DFT results

Q: What does r2SCAN give for C1 F2 Y2 (P6_3mc, no. 186) (temperature: 300)?
A: The directionally averaged lattice thermal conductivity κ_l at 300 K for a monoisotopic composition (Peierls–Boltzmann equation, r2SCAN) is 5.65 W/(m·K), the relative weight of four-phonon processes in the scattering of heat-conducting phonons at 300 K (r2SCAN Boltzmann transport) is 7.4 % and the MFP below which phonons contribute 50% of κ_lat at 300 K (r²SCAN, BTE) is 12.3 nm.

Q: What does r2SCAN give for Ge24Se5 (Imm2) (temperature: 300) (remark: without scattering by electrons; metallic, and in good metals electrons carry most of the heat; the lattice part leaves out scattering by electrons, so may be too high)?
A: The directionally averaged lattice thermal conductivity κ_l at 300 K for a monoisotopic composition (Peierls–Boltzmann equation, r2SCAN) is 4.39 W/(m·K).